DFT results

| formula | case | method | result |
|---|---|---|---|
| an isolated pair of neutral S and As atoms | lowest electronic state found, spin-unrestricted | scalar-relativistic r2SCAN | expectation value of S² at a separation of 0.2 Å 0.75; expectation value of S² at a separation of 0.25 Å 0.75; expectation value of S² at a separation of 0.3 Å 0.75; expectation value of S² at a separation of 0.35 Å 0.87; expectation value of S² at a separation of 0.4 Å 3.76; expectation value of S² at a separation of 0.45 Å 3.76 |
| Ar–Pb pair (neutral atoms, isolated) | for the lowest-energy unrestricted determinant found | scalar-relativistic r2SCAN | expectation value of S² at a separation of 2.2 Å 2.01; expectation value of S² at a separation of 2.4 Å 2.01; expectation value of S² at a separation of 2.6 Å 2.01; expectation value of S² at a separation of 2.8 Å 2.01; expectation value of S² at a separation of 3 Å 2.00 |
| Ga–Tl pair (neutral atoms, isolated) | for the lowest-energy unrestricted determinant found | scalar-relativistic r2SCAN | expectation value of S² at a separation of 0.35 Å 2.82; expectation value of S² at a separation of 0.4 Å 2.06; expectation value of S² at a separation of 0.45 Å 0.00; expectation value of S² at a separation of 0.5 Å 0.00; expectation value of S² at a separation of 0.6 Å 0.00; expectation value of S² at a separation of 0.7 Å 0.00 |
| Si–Nb pair (neutral atoms, isolated) | for the lowest-energy unrestricted determinant found | scalar-relativistic r2SCAN | expectation value of S² at a separation of 1.8 Å 3.78; expectation value of S² at a separation of 2 Å 3.83 |
| an isolated pair of neutral I and Cs atoms | lowest electronic state found, spin-unrestricted | scalar-relativistic r2SCAN | expectation value of S² at a separation of 0.35 Å 2.00; expectation value of S² at a separation of 0.4 Å 2.01; expectation value of S² at a separation of 0.45 Å 2.00; expectation value of S² at a separation of 0.5 Å 2.01; expectation value of S² at a separation of 0.6 Å 3.01; expectation value of S² at a separation of 0.7 Å 0.00 |
| He–Xe pair (neutral atoms, isolated) | for the lowest-energy unrestricted determinant found | scalar-relativistic r2SCAN | expectation value of S² at a separation of 0.1 Å 0.78; expectation value of S² at a separation of 0.125 Å 2.00; expectation value of S² at a separation of 0.15 Å 2.00; expectation value of S² at a separation of 0.2 Å 0.26; expectation value of S² at a separation of 0.25 Å 0.00; expectation value of S² at a separation of 0.3 Å 0.00 |
| an isolated pair of neutral B and W atoms | lowest electronic state found, spin-unrestricted | scalar-relativistic r2SCAN | expectation value of S² at a separation of 1.6 Å 3.77; expectation value of S² at a separation of 1.8 Å 3.80 |
| Be–Al pair (neutral atoms, isolated) | for the lowest-energy unrestricted determinant found | scalar-relativistic r2SCAN | expectation value of S² at a separation of 0.6 Å 3.75; expectation value of S² at a separation of 0.7 Å 3.76; expectation value of S² at a separation of 0.8 Å 3.76; expectation value of S² at a separation of 0.9 Å 3.76; expectation value of S² at a separation of 1 Å 3.76; expectation value of S² at a separation of 1.1 Å 3.76 |